Simulation summary

Compound; Symmetry; System; Theory; Result
BaGaAlTe4(100) slab; P4/nbm; thickness t = 12.6 Å; DFT (LDA); computed band gap 1.30 eV
ScTlGeCl6(11-20) slab; P312; thickness t = 13.4 Å; DFT (r2SCAN); surface energy 0.14 J/m²
Zr6Ru2LiZn3; I4mm; -; DFT (r2SCAN); volume 18.0 Å³ per atom
HfTa3C2; P63/mmc; point defect Vac_Hf^{0}, 48-atom supercell; DFT-PBEsol; density of states within about 0.4 eV of the Fermi level 0.553 states/eV per atom
MgZrRh(001) slab; Pnma; thickness t = 16.3 Å; hybrid DFT (HSE06); computed band gap 0.00 eV
Zr5Ga4; P63/mcm; point defect Na_Zr (14-fold site), substitution level 1/20; DFT-PBEsol; substitution energy 2.11 eV
Sr3Sn5; Cmcm; In substituting for Sn (11-fold site), 1 in 20; TM; density of states within about 0.4 eV of the Fermi level 0.418 states/eV per atom
PdNi4; I4/mmm; -; HISS; computed band gap 0.00 eV
Sc2TaNbGe2(001) slab; P-4m2; thickness t = 22.1 Å; DFT-PBEsol; density of states within about 0.2 eV of the Fermi level 0.873 states/eV per atom
CaTi2O4; Cmcm; Cr substituting for Ti, 1 in 12; HSE12s; "net spin moment of the cell 2 μB; largest spin moment on one atom 2.618 μB"
In4AlP4Sb; I-4m2; -; DFT-PBEsol; "elastic constant C33 87.71 GPa; elastic constant C44 37.47 GPa; Poisson's ratio (Hill average) 0.297; Vickers hardness (empirical estimate) 4.550 GPa; longitudinal speed of sound in a polycrystal 4.714 km/s; transverse speed of sound in a polycrystal 2.534 km/s"
CaMgAuIn(110) slab; C2/m; thickness t = 12.4 Å; rMS-RPBEl; density of states within about 0.2 eV of the Fermi level 0.534 states/eV per atom
CaPdAuGa2; -; (100) film, roughly 8 angstroms thick, using the ordered phase's crystallographic axes, outermost gold atoms replaced by cadmium; DFT (r2SCAN); work function 3.95 eV
TaNi4P2; P42/mnm; (001) surface, 8.7 Å film; GAM; computed band gap 0.00 eV
Cd3Hg2Se4Te; P1; point defect Ag_Hg (next to 2 Se and 2 Te), substitution level 1/6; r2SCAN+D3(BJ); computed gap between filled and empty levels 0.000 eV
Zr3Au2Zn4; C2/m; -; r2SCAN+SOC; computed band gap 0.00 eV